Calculations on CaCu4Bi2 (R-3m) with r²SCAN (remark: without LO-TO splitting) yield a maximum zone-center phonon frequency (no LO-TO splitting) of 168 cm^-1.